DFT (PBEsol) gives CaMgOS in P63mc (remark: without LO-TO splitting) a highest Γ-point phonon frequency of 660 cm⁻¹.
DFT (PBEsol) predicts that A15 Mo3Al (uniaxially strained by +2% along [111]) has a V/N of 15.0 Å³ per atom.